DFT results

According to r2SCAN+U, MnTiVO₄ in Imma, #74 (remark: the magnetic order is undecided) has a largest local moment of 4.01 μ_B, a saturation magnetic polarisation Js of 0.30 T, a spin polarization ratio at the Fermi energy (absolute value) of 100 % and an energy of the lowest non-ferromagnetic order relative to the ferromagnetic state of -30 meV per magnetic atom.
According to r²SCAN, Pa₂Se₃ in Pnma, #62 has a largest local moment of 1.23 μ_B, a saturation magnetic polarisation Js of 0.00 T, a spin polarization ratio at the Fermi energy (absolute value) of 0.00 % and an energy of the lowest non-ferromagnetic order relative to the ferromagnetic state of -20 meV per magnetic atom.
At the r²SCAN level, Fe₃InO₆ in Pc, #7 shows a largest local moment of 3.76 μ_B, a saturation magnetic polarisation Js of 0.00 T and an energy of the lowest non-ferromagnetic order relative to the ferromagnetic state of -303 meV per magnetic atom.
According to r²SCAN, Fe₂Pd₃CuAl₆ in P4/mmm, #123 has a largest local moment of 2.02 μ_B, a saturation magnetic polarisation Js of 0.00 T, a spin polarization ratio at the Fermi energy (absolute value) of 0.00 % and an energy of the lowest non-ferromagnetic order relative to the ferromagnetic state of -106 meV per magnetic atom.